PBEsol ΔSCF on r2SCAN+rVV10 geometries predicts that an N atom (bonded to 2 H and C, and to Al of the surface) of intact adsorbed aniline on bare (0001) surface of α-Al<sub>2</sub>O<sub>3</sub> (0.73 nm⁻² coverage) has an E<sub>B</sub>(N 1s) (adsorbate-free surface E<sub>vac</sub> = 0, calibrated to one experimental line) of 406.95 eV.
ωB97M-V//ωB97X-D3(BJ) predicts that the gas-phase EI fragmentation pathway MoF<sub>5</sub>(OH) + e⁻ → MoF<sub>4</sub>(OH) + F⁺ + 2e⁻ (remark: not checked against measurements) has a thermochemical threshold at 0 K of 20.76 eV.
r2SCAN predicts that an O atom (bonded to 4 In; 2.77 Å from the defect) at an O vacancy (charge +2; the missing O was bonded to 2 In, 1 Ga and 1 Zn; nearest metals Zn at 1.9 Å, In at 2.3 Å, In at 2.5 Å, Ga at 2.5 Å and Ga at 3.6 Å) in amorphous multicomponent oxide with In, Ga and Zn cations in a mole ratio of 10:1:1 (remark: such values missed their lab check; a learned potential made the glass) has a C_Q(¹⁷O) of 1.66 MHz and an electric field gradient asymmetry parameter of 0.76.
r2SCAN-D4//ωB97X-D3(BJ) predicts that the gas-phase dissociative ionization e⁻ + InCl2(OMe) → InCl(OMe) + Cl⁺ + 2 e⁻ (remark: not checked against measurements) has a thermochemical threshold at 0 K of 16.63 eV.
r2SCAN on r2SCAN+rVV10 geometries gives an F atom (in FXe; bonded to Xe) of reacted XeF2 (split into CH3FXe (with CH3 from the slab, with no bond to the surface) and F (on Si)) on CH<sub>3</sub>-terminated α-cristobalite SiO<sub>2</sub>(101) (4.9 Si-CH<sub>3</sub>/nm²) (0.61 nm⁻² coverage) (remark: other products may be lower) a Bader charge on F in the ground state of -0.71 e, a q<sub>Bader</sub>(F) with the core hole (hole charge included) of 0.00 e and a change in adsorbate Bader electron population from the ground state to the core-hole state (overestimates electron transfer) of 0.36.
ωB97X-D3(BJ) gives an intermediate of the gas-phase ligand exchange NiCp2 + Al(CH3)3 → Ni(CH3)Cp + Al(CH3)2Cp (2S + 1 = 3, old and new bonds coexisting) a S<sub>rel</sub> (298 K, 1 bar, separated reactants as zero) of -173.3 J/(mol K), a length of the additional Ni-Al bond between the two reactants of 2.74 Å, a MBO(Ni–Al) for the additional bond between reactants 1 and 2 of 0.14, a Hirshfeld partial charge summed over the first reactant's atoms of 0.16 e and an excess of spin-up over spin-down electrons on the first reactant's atoms of 1.93.
r2SCAN gives P21/c-phase ZrO<sub>2</sub> with 6.25% of the cation sites taken by La and 3.12% of the anion sites taken by F (zero stress, one Zr<sub>30</sub>La<sub>2</sub>O<sub>62</sub>F<sub>2</sub> special quasirandom structure (SQS)) (remark: not checked against measurements) a shortest cell edge in the pseudocubic setting of 5.203 Å, an intermediate edge length of the pseudocubic cell of 5.261 Å and a longest pseudocubic axis of 5.365 Å.
r2SCAN+rVV10 predicts that the reaction triazole → C2H2N3* + H* (by C-H scission; triazole = 1,2,4-triazole) on bare (110) face of molybdenum (supercell area of 1.12 nm²) has a net Bader charge of the reacting C atom at the TS of 0.39 e and a net Bader charge of the reacting H atom at the TS of -0.10 e.
PBEsol gives a TiO<sub>2</sub>/GeO<sub>2</sub> superlattice (rutile phase, (100) stacking) (period of 3 + 1 cation planes, relaxed to zero stress) (remark: not checked against measurements) a formation energy ΔE<sub>f</sub> with respect to 0.75 TiO<sub>2</sub> + 0.25 GeO<sub>2</sub>, both in the rutile structure of 2.9 meV per formula unit.
ωB97M(2)//PBE0-D3(BJ) gives the gas-phase reaction Ru(acac)3 + HF → RuF(acac)2 + Hacac (acac: acetylacetonato) (remark: not checked against measurements; the saddle lies below the separated products; the barrier from the reactants' complex may be much higher) a ΔH‡ (298 K), one step, relative to separated reactants of 86.2 kJ/mol.
TASK on r2SCAN+rVV10 geometries predicts that (001)-oriented m-Hf<sub>0.5</sub>Zr<sub>0.5</sub>O<sub>2</sub> (P21/c) between two molybdenum (110) electrodes shorted to each other (8 cation planes thick, ordered alloy, clamped to the polar phase's lattice, twofold axis a along the polar phase's long axis, bcc Mo strained to fit the film, abrupt single-domain model) (remark: the same calculation in HSE06 missed its lab check) has an n-type Schottky barrier height Φ<sub>Bn</sub> (mean of the two interfaces) of 1.41 eV and an E<sub>F</sub> − E<sub>VBM</sub> (mean of both interfaces) of 3.73 eV.
rev-vdW-DF2 predicts that an adlayer of SiF on Pt(111) (1.29 nm² cell) (remark: the surface itself rearranges) has a work function of the adsorbate-covered surface at 7.0 per nm² of 6.29 eV and a mean Bader partial charge summed over each adsorbate, at 7.0 adsorbates per square nanometer of 1.30 e.